First-principles data

hybrid DFT (HSE06) gives Sr on Al's site in MgAl2O4 spinel (Fd-3m) (remark: a lower state may be missing; a further charge may be stable; not checked against measurements) a maximum stable charge state of 1 e and a lowest stable charge state of -1 e.
PBEsol on HSE06 geometries predicts that the Ba_Hf-Cuᵢ associate in monoclinic HfO₂ (charge +1, spin 1, about C1 symmetry, nucleus: Cu with 4 O at 1.90 to 1.93 Å and 2 Hf at 2.55 to 2.56 Å, part of the defect and with the most spin) (remark: not checked against measurements) has a ⁶³Cu quadrupole coupling constant CQ of -10.5 MHz.
hybrid DFT (HSE06) predicts that the As_Si-Ga_Si associate in alpha-quartz SiO₂ (charge -1, spin 1/2, about C1 symmetry, nucleus: Si with 4 O at 1.60 to 1.63 Å, 2.96 Å from the atom with the most spin) (remark: this charge is never the stable one; the isotropic part lacks core polarization) has a smallest-magnitude principal value of the ²⁹Si hyperfine tensor of 11.6 MHz, a ²⁹Si hyperfine parameter A2 (principal values ordered by magnitude) of 12.8 MHz and a largest-magnitude principal component of A(²⁹Si) of 13.9 MHz.
DFT (r2SCAN) gives Au_Zn in ZnSe (zinc selenide) (net spin 1 μB at charge 0 and 0 μB at charge -1) (remark: such values missed their lab check) a structural relaxation energy of the q = 0 state from the atomic positions of the q = -1 state of 0.15 eV, a S (q = 0, from the q = -1 geometry) of 12, an effective phonon energy at charge 0, 0/-1 configuration coordinate of 10 meV, a structural relaxation energy of the q = -1 state from the atomic positions of the q = 0 state of 0.18 eV, a S (q = -1, from the q = 0 geometry) of 13 and an effective phonon energy at charge -1, 0/-1 configuration coordinate of 11 meV.
r2SCAN molecular dynamics gives the recoil ejection of O from the surface of bare bixbyite Y2O3(111) (kick 25° from the outward normal at a random open azimuth to the O atom, which has 3 O-Y bonds to the surface and is outermost, 1.94 nm² cell at 0 K) (remark: not checked against measurements; a weaker kick sends it skimming sideways, and might free it in the end) a minimum recoil kinetic energy needed to escape the surface of 12.2 eV and a threshold recoil energy divided by the unrelaxed removal energy of 1.28.
hybrid DFT (HSE06) predicts that the Be_Ga-v_Ga associate in GaN (gallium nitride) (charge -1, spin 3/2, about C1 symmetry, nucleus: N with 1 Be at 1.76 Å and 2 Ga at 1.93 Å, with the most spin) has an integrated p spin density inside the atomic PAW sphere of 0.547 electrons.
r2SCAN+rVV10 gives a surface Zn atom (bonded to 2 O and 2 F, and to Cl of the adsorbate; 2.6 Å below the adsorbate-free surface's top heavy atom) beside intact adsorbed MoO2Cl2 on fluorinated wurtzite ZnO(10-10), with 11.9 F per nm² (coverage 0.75 per nm²) (remark: the surface is metastable, as it has a lower form; partly dissociated, with a bond stretched by over 18%; at best metastable, as a reacted form is lower; a bond of the surface opens) a minimum bond distance r_min(Zn–O) of 1.93 Å, a maximum Zn–O bond length of 1.98 Å, a minimum bond distance r_min(Zn–F) of 2.00 Å, a maximum Zn–F bond length of 2.05 Å and a Zn(surface)-Cl(adsorbate) bond distance of 2.55 Å.
ωB97M-V/SMD//B3LYP-D4 predicts that F⁻-induced Si–O bond scission in the SiO₂ model cluster Si(OH)₂F-OSi(OH)₃ in water (6 further explicit waters, etchant at 1 mol/L, associative path) (remark: this method missed its lab check) has a gas-phase ΔEel part of the activation Gibbs energy at 25 °C of 49.6 kJ mol⁻¹, a contribution of implicit solvation to the free energy of activation at 25 °C of 14.6 kJ mol⁻¹, a zero-point component ΔE_ZPE of the Gibbs activation energy at 25 °C of -2.8 kJ mol⁻¹, a finite-temperature enthalpy correction to the Gibbs free energy barrier (without ZPVE) at 25 °C of -1.4 kJ mol⁻¹ and a ΔG‡ − ΔH‡ at 25 °C (entropic term, −TΔS‡) of 0.1 kJ mol⁻¹.
HSE06+D3(BJ)//r2SCAN+rVV10 predicts that a single S adatom on 1L-WS₂ (remark: not checked against measurements) has an adatom adsorption energy, E_ads = E(slab+atom) − E(slab) − E(atom) of -1.929 eV.
r2SCAN with semicore states gives an O atom (bonded to 2 Ga and 2 Zn at 1.90 to 2.09 Å) in amorphous oxide of Ga and Zn in the atomic ratio 2:1 (defect-free, quenched sample 8) (remark: such values missed their lab check; a learned potential made the glass) a ¹⁷O quadrupole coupling constant (C_Q) of -2.10 MHz.
RPBE on r2SCAN geometries gives amorphous Ru₅₀Ti₅₀ with one Ti atom replaced by In (mean over sites) (remark: the same calculation in r2SCAN missed its lab check; a learned potential made the glass; only 1 site gave a value; sites were chosen for an easy hop of the host's atom) a vacancy-hop activation energy relative to Ti self-diffusion (migration barrier difference minus binding energy) of 0.03 eV.
PW6B95-D3(BJ)//ωB97X-D3(BJ) predicts that the gas-phase reaction CoCp2 + C6H5OH → Co(OC6H5)Cp + CpH (second reactant: a molecular model of a phenolic hydroxyl; surface modeled: an oxidised carbon mask, or a resist) (remark: not checked against measurements; the saddle lies below the separated products) has a ΔH‡ for the quartet channel at T = 298 K referenced to the isolated reactants of 67.8 kJ mol⁻¹.
hybrid DFT (HSE06) predicts that the Ga_Ti-v_O associate in rutile TiO₂ (charge 0, spin 1/2, about C1 symmetry, nucleus: O with 3 Ti at 1.84 to 2.02 Å, 2.02 Å from the atom with the most spin) (remark: the defect's images may have set the spin's place) has an integrated p spin density inside the atomic PAW sphere of -0.009 electrons.
DD-r2SCAN gives the Mg_Si-Si_C associate in 4H-SiC (in its lowest form at each charge) (remark: not checked against measurements) a (+3/0) level relative to the valence band maximum of 1.23 eV, a pressure coefficient of the (+3/0) transition level relative to the valence band maximum of 15 meV/GPa and a pressure coefficient of EC − ε(+3/0) of -12 meV/GPa.
r2SCAN+rVV10//rev-vdW-DF2 predicts that the elementary step CuCl* → Cu* + Cl* on the Al-terminated θ-CuAl₂(001) surface pre-covered with 5.5 Cu per nm² (1.46 nm² cell) (remark: the same calculation in rev-vdW-DF2 missed its lab check on clean surfaces' barriers; an adsorbed state may be short-lived; the layer has a lower arrangement that the search missed; the surface itself rearranges; the layer rearranges into a lower form than its reference; a lower path, on which other bonds change too, may exist) has an ETS − EIS, with the adsorbed reactant as initial state of 0.32 eV.
hybrid DFT (HSE06) predicts that the adjacent Nb_W–C_Se complex in free-standing monolayer 2H-WSe₂ (remark: such sites, shapes and spins missed their lab check) has a Bader (QTAIM) charge of the Nb atom, q = -1 of 1.58 e, a d_min(C–W) in charge state -1 of 2.02 Å, a Bader (QTAIM) charge of the C atom, q = -1 of -1.11 e, an overall spin moment when the charge is -2 of 1 Bohr magnetons, a d_min(Nb–C) in charge state -2 of 2.09 Å and a Bader (QTAIM) charge of the Nb atom, q = -2 of 1.58 e.
optB88-vdW//rev-vdW-DF2 predicts that the Al(CH₃)₂ adsorbate on the Al termination of RuAl(100) with an existing CO adlayer (11.2 CO nm⁻²) (1.07 nm² cell) (remark: the same calculation in rev-vdW-DF2 missed its lab check on clean surfaces; the layer rearranges into a higher form than its reference, and a lower one may exist; an adsorbed state may be short-lived) has a formation energy w.r.t. Al(s) + CH₄(g) + H₂(g) of 2.18 eV.
DD-RSH-CAM predicts that Ir_Cd in CdTe (cadmium telluride) has a full width at half maximum of the emission band at room temperature for hole capture at charge -1 of 0.29 eV.
HSE06 on r2SCAN geometries predicts that an O atom (bonded to 3 In and 1 Zn; 3.17 Å from the defect) at an O vacancy holding one H (charge +1; as H on metal; the missing O was bonded to 1 In and 2 Zn; nearest metals Zn at 1.9 Å, Zn at 2.0 Å, In at 2.1 Å, In at 3.3 Å and Ga at 3.4 Å) in amorphous In-Ga-Zn oxide (In:Ga:Zn = 3:1:2) (remark: such values missed their lab check; a learned potential made the glass) has a ¹⁷O quadrupole coupling constant (C_Q) of 2.53 MHz.
DFT (PBEsol) gives the band of the antisymmetric Ti-O stretch of OH bonded to three Ti (mixed with the antisymmetric Ti-O stretch of O bonded to Mo and three Ti; 5 modes per cell) at the reacting site after the step O-H* + MoO2Cl2 → O-MoO2Cl* + HCl on O-terminated TiN(111) (a full O layer at the next N sites) with H on 1/3 of the O atoms (0.9 nm² cell) (remark: not checked against measurements; an idealized termination; the product may have lower forms; less sure, as it couples to atoms that were held) a surface-normal component of the infrared intensity per cell of 0.1 km/mol.
RPBE on r2SCAN geometries predicts that Cu migration by the vacancy mechanism in Mo3Si (Pm-3n) (on Mo's site, paired with a vacancy of Mo) (remark: not checked against measurements; an upper bound; activation energies built on it missed their lab check) has an Em (3D) of 2.17 eV and a highest saddle-point energy for solute jumps, relative to the most stable solute–vacancy pair of 0.91 eV.
r2SCAN with semicore states predicts that an O atom (bonded to 1 In and 2 Ga at 1.85 to 2.17 Å) in amorphous oxide of In and Ga in the atomic ratio 1:2 (defect-free, quenched sample 4) (remark: such values missed their lab check; a learned potential made the glass) has a ¹⁷O quadrupole coupling constant (C_Q) of 5.17 MHz.
HSEsol gives Sc_Sn in tetragonal rutile SnO₂ (in its lowest form at each charge) (remark: not checked against measurements) a (+1/0) level relative to the valence band maximum of 0.23 eV, a pressure coefficient of the (+1/0) transition level relative to the valence band maximum of -6 meV/GPa and a pressure coefficient of EC − ε(+1/0) of 59 meV/GPa.
binary-encounter-Bethe (BEB) theory on G0W0 levels//ωB97X-D3(BJ) predicts that gaseous GeH3(NMe2) (name: (dimethylamino)germane) (remark: not checked against measurements) has an electron-impact total ionization cross section (TICS) at 10 eV of 0.215 Å², an electron-impact total ionization cross section (TICS) at 12 eV of 0.548 Å², an electron-impact total ionization cross section (TICS) at 15 eV of 1.98 Å², an electron-impact total ionization cross section (TICS) at 20 eV of 5.07 Å², an electron-impact total ionization cross section (TICS) at 30 eV of 9.46 Å² and an electron-impact total ionization cross section (TICS) at 50 eV of 12.7 Å².